DFT results

| formula | space group | system | method | DOS within ~0.4 eV of EF [states/eV per atom] |
|---|---|---|---|---|
| Ti7Al | Fm-3m | neutral Al vacancy, 32-atom cell | PBEsol | 1.554 |